Computed values

VMoS4 (P-3m1, No. 164) (-0.5% strain applied along the [1-100] axis) was studied in GGA-PBE, where its density of states within about 0.4 eV of the Fermi energy equals 0.297 states/eV per atom, its spin polarization near E_F equals -15.40 % and its maximum local spin moment equals 0.604 μB.
Within GGA-PBE, V2TiWO8 (C2/m, No. 12) (uniaxial ε_[100] = +4.5%, ε_⊥ = 0) is found to have a density of states within about 0.4 eV of the Fermi energy of 0.503 states/eV per atom, a spin polarization near E_F of 73.77 %, a maximum local spin moment of 1.544 μB, a strain-induced change in total energy of 17.19 meV/atom and an applied uniaxial stress (σ > 0 for tension) of 11.51 GPa.